Computed values

compound & symmetry & system & functional & remark & result \\
\hline
TaNi2Si2 & I4/mmm & - & MACE-MPA-0 (machine-learned potential) & - & C44 71.45 GPa; Poisson's ratio (Voigt–Reuss–Hill average) 0.373; polycrystalline longitudinal sound velocity 4.956 km s⁻¹; transverse sound velocity v_t of the polycrystalline aggregate 2.229 km s⁻¹; Θ_D (elastic) 320.4 K \\
InB3N4 & P-4m2 & - & GFN1-xTB (tight binding) & without LO-TO splitting & ω_max(Γ) 957 cm-1 \\
NbIrZn & P-6m2 & - & r2SCAN & - & mean atomic volume 15.2 Å^3/atom \\
ordered Mg1.5Hg0.5MnS3 & P3m1 & - & optB86b-vdW & not the ground state & harmonic average of the effective mass of holes over crystal directions 0.623 m₀; maximum atom-resolved spin moment 4.311 μ_B \\
MgSn3O4 & Amm2 & - & rVV10 & - & heat of formation -1.68 eV atom⁻¹ \\
SrPdCl6 & R-3 & - & PET-MAD-S 1.6+D3(BJ) (machine-learned potential) & - & C44 16.74 GPa; Poisson's ratio (Voigt–Reuss–Hill average) 0.320; polycrystalline longitudinal sound velocity 3.671 km s⁻¹; transverse sound velocity v_t of the polycrystalline aggregate 1.889 km s⁻¹; Θ_D (elastic) 214.6 K \\
Ta3TiW4 & Cmmm & - & HSE06 & - & electronic DOS in a window of about ±0.2 eV centered on the Fermi energy 0.756 states/eV per atom \\
Sr2Mg2PdPtSi4 & C222 & under biaxial strain of +1.5% in the (100) plane & rVV10 & - & mean atomic volume 20.5 Å^3/atom \\